First-principles data

- VYB4 (Cmmm, No. 65): r²SCAN magnetic moment 0.00 μB per atom
- ScRu3C (Pm-3m): r2SCAN+rVV10 magnetic moment 0.00 μB per atom
- PbCs4Se3 (Amm2, No. 38): GGA-PBE magnetic moment 0.00 μB per atom
- CoLiAs (P-62m, No. 189): r²SCAN magnetic moment 0.00 μB per atom